Simulation summary

## ZrSe2S (P2_1/m)
r2SCAN+rVV10 results
mean Zr Bader volume: 12.7 Å³
mean Se Bader volume: 27.4 Å³
mean S Bader volume: 23.5 Å³